Computed values

We ran r2SCAN+rVV10 on RbO(001) on LaYO$_3$(001), coincidence cell 2 and found that its work of separation (WoS) is 0.250 J/m2, its minimum distance across the interface d$_{min}$ is 3.00 Å and its interfacial dipole energy is -0.515 eV.
We ran r2SCAN+rVV10 on Pd(100) on Y$_3$Ge$_5$(011) and found that its work of separation (WoS) is 3.72 J/m2, its minimum distance across the interface d$_{min}$ is 2.43 Å and its contact potential difference Φ(Pd) − Φ(Y$_3$Ge$_5$) is 0.599 eV.